DFT results

PBE+D3(BJ) predicts that monoclinic K12C2TeSe [P2/m] (remark: doubtful: it includes the strain energy of another functional's geometry) has an energy of mixing ΔE_mix (reference states: K6CSe and K6CTe, both in space group R-3m) of -0.959 meV per atom.